DFT results

Within DFT-PBEsol, SrPbCl6 in R-3 is found to have a bulk modulus K of 6 GPa. hexagonal WN in P63mc, hexagonal (-0.8% biaxial strain in the (0001) plane) was studied in DFT-r2SCAN (remark: doubtful), where its strain energy equals 2.987 meV per atom. Within r²SCAN+D4, monoclinic C4H21NO6 in P21/m, monoclinic (at 1 GPa) is found to have an electron effective mass m* of 0.87 m_0. rhombohedral Li2Cd2PSb in R3m, rhombohedral was studied in DFT-r2SCAN, where its isotropic shear modulus μ (Hill approximation) equals 30.40 GPa, its VRH Young's modulus equals 75.66 GPa, its elastic modulus C11 equals 88.93 GPa, its elastic modulus C12 equals 30.83 GPa, its elastic modulus C13 equals 26.14 GPa and its elastic modulus C33 equals 100.4 GPa.